Simulation summary

r2SCAN+rVV10 predicts that tetragonal La4Ge2Bi (space group I-42d) has a ΔHf of -1.02 eV/atom.